Computed values

formula  space group  case  method  remark  result
In2SrBa2As4  C2/m, No. 12  -  r2SCAN+rVV10  -  mean phonon frequency (Ba) 76 cm-1; mean phonon frequency (Sr) 116 cm-1; mean phonon frequency (In) 115 cm-1; mean phonon frequency (As) 134 cm-1
Be3ZnTe4  P-43m, No. 215  conduction electrons  HSE06 + spin-orbit coupling  -  Seebeck coefficient at 900 K (doping 1e+18 per cm³) -681 μV/K; Seebeck coefficient at 900 K (doping 1e+19 per cm³) -483 μV/K; Seebeck coefficient at 900 K (doping 1e+20 per cm³) -288 μV/K; Seebeck coefficient at 900 K (doping 1e+21 per cm³) -119 μV/K
NbRhO4  I4_1md, No. 109  -  r²SCAN  -  mean longitudinal polar phonon 52 meV
RuBaO5  R-3c, No. 167  -  HSE06  -  electronic permittivity 3.88; refractive index 1.97; birefringence 0.148; reflectance below the gap 0.106; electronic polarisability 13.5 Å³ per formula unit
Hg4TeSeS2  I-42m  holes  r2SCAN + spin-orbit coupling  The undoped crystal's own electrons and holes change the coefficient by 10 μV/K or more up to 10¹⁹ per cm³ at 300 K, up to 10²⁰ at 600 K and up to 10²⁰ at 900 K, and the second set's often at heavier doping and lower temperature too. Those values, of which some even have their sign reversed, hang on the gap, and on giving electrons and holes the same relaxation time. r2SCAN usually makes a gap too narrow  Seebeck coefficient at 300 K (doping 1e+18 per cm³) -42 μV/K; Seebeck coefficient at 300 K (doping 1e+19 per cm³) 109 μV/K; Seebeck coefficient at 300 K (doping 1e+20 per cm³) 122 μV/K; Seebeck coefficient at 300 K (doping 1e+21 per cm³) 50 μV/K
YBi2O4Br  P4/mmm  at 300 K  r²SCAN  -  lattice thermal conductivity 7.4 W/(m K); isotopically pure lattice thermal conductivity 7.4 W/(m K); lattice thermal conductivity in 100 nm grains 5.3 W/(m K); lattice thermal diffusivity 3.6 mm²/s; isochoric heat capacity 2.04 MJ/(m³ K); heat capacity weighted anharmonic linewidth percent of frequency 2.6
beta-Li3TaO4  C2/c  at 300 K  r²SCAN  -  lattice thermal conductivity (a) 2.9 W/(m K); lattice thermal conductivity (b) 2.9 W/(m K); lattice thermal conductivity (c) 3.1 W/(m K)
Sn2Ru  I4/mcm, No. 140  -  r²SCAN  -  resistivity rise at 300 K 0.35 % per K; resistivity at 77 K 3.9 μΩ cm; resistivity of 8nm wire along best of three axes at 300 K 31 μΩ cm; current weighted mean free path at 300 K 6.2 nm; Drude lifetime at 300 K 8.2 fs; electronic thermal conductivity by Wiedemann Franz at 300 K 38 W/(m K)
WCoLaNaO6  P2_1, No. 4  at T = 600 K  r2SCAN+U  -  lattice thermal conductivity (a) 1.9 W/(m K); lattice thermal conductivity (b) 2.0 W/(m K); lattice thermal conductivity (c) 1.6 W/(m K)
RbY2CuS4  Cmcm  at 600 K  r²SCAN  -  lattice thermal conductivity within one 100 nm grain (a) 1.7 W/(m K); lattice thermal conductivity within one 100 nm grain (b) 0.92 W/(m K); lattice thermal conductivity within one 100 nm grain (c) 1.1 W/(m K)
ZrMgSr2S5  Cmc2_1, No. 36  -  r²SCAN  -  elastic constant (C44) 27.5 GPa; elastic constant (C55) 23.2 GPa; elastic constant (C66) 32.3 GPa
WRu3  P-6m2  -  r²SCAN  -  plasma energy (a) 7.2 eV; plasma energy (c) 6.5 eV
TaLi6KO6  R-3m, No. 166  holes  r2SCAN + spin-orbit coupling  -  highest power factor over relaxation time (with a coefficient of at least 100 microvolt per K, 300 K) 6.3 ×10¹⁰ W/(m K² s)
Rb3BiO3  P213  -  r²SCAN  -  electronic permittivity 3.07; ionic permittivity 4.45; refractive index 1.75; birefringence 0.000; reflectance below the gap 0.075; electronic polarisability 16.5 Å³ per formula unit
In2CdSiAs4  I-42m, No. 121  holes  HSE06 + spin-orbit coupling  -  highest power factor over relaxation time (with a coefficient of at least 100 microvolt per K, 300 K) 8.1 ×10¹⁰ W/(m K² s); highest power factor over relaxation time (with a coefficient of at least 100 microvolt per K, 600 K) 30 ×10¹⁰ W/(m K² s)
Tc2SrO8  R-3, No. 148  -  r²SCAN  -  rms displacement along one axis at 0 K (Sr) 0.045 Å; rms displacement along one axis at 0 K (Tc) 0.042 Å; rms displacement along one axis at 0 K (O) 0.072 Å
Th(SO4)(OH)2  Pnma  -  r²SCAN  -  rms displacement along one axis at 298 K (Th) 0.080 Å; rms displacement along one axis at 298 K (H) 0.200 Å; rms displacement along one axis at 298 K (S) 0.084 Å; rms displacement along one axis at 298 K (O) 0.122 Å
CoSnS  P21/c  -  r²SCAN  -  vibrational free energy (50 K) 42 meV/atom; vibrational free energy (100 K) 40 meV/atom; vibrational free energy (200 K) 26 meV/atom; vibrational free energy (298 K) 3 meV/atom; vibrational free energy (600 K) -109 meV/atom; vibrational free energy (1000 K) -316 meV/atom
Ba2Cu2US5  C2/m  -  HSE06  -  electronic permittivity 6.05; refractive index 2.46; birefringence 0.220; reflectance below the gap 0.178; electronic polarisability 35.1 Å³ per formula unit
Cs3SbO3  P2_13, No. 198  -  r2SCAN+rVV10  -  rms displacement along one axis at 298 K (Cs) 0.147 Å; rms displacement along one axis at 298 K (Sb) 0.131 Å; rms displacement along one axis at 298 K (O) 0.160 Å
PdBaNaH3  P6_3/mmc, No. 194  conduction electrons  HSE06 + spin-orbit coupling  -  Seebeck coefficient at 600 K (doping 1e+18 per cm³) -699 μV/K; Seebeck coefficient at 600 K (doping 1e+19 per cm³) -501 μV/K; Seebeck coefficient at 600 K (doping 1e+20 per cm³) -307 μV/K; Seebeck coefficient at 600 K (doping 1e+21 per cm³) -137 μV/K
NiCeGe  P6_3/mmc, No. 194  -  r²SCAN  -  energy above hull 0.0 meV/atom; cohesive energy 4.92 eV/atom; density 7.84 g/cm³
WTiO4  P2/m, No. 10  -  r2SCAN+U  -  rms displacement at 298 K (O, a) 0.076 Å; rms displacement at 298 K (O, b) 0.070 Å; rms displacement at 298 K (O, c) 0.076 Å
Sn3Se2S2  C2/m, No. 12  at T = 300 K  r2SCAN+rVV10  -  median free path (heat carriers) 15 nm; median speed (heat carriers) 1.8 km/s; median lifetime (heat carriers) 8.3 ps